DFT results

CdHg5Zn2S4Se4 in Amm2 / DFT (PBEsol) / Cd3ZnS2Se2–Hg3ZnS2Se2 mixing energy (Pmm2 endmembers as reference): 0.934 meV per atom
CdHg2ZnS2Se2 in Pmm2 / PBEsol+D3(BJ) (remark: doubtful: it includes the strain energy of another functional's geometry) / Cd3ZnS2Se2–Hg3ZnS2Se2 mixing energy (Pmm2 endmembers as reference): 1.360 meV per atom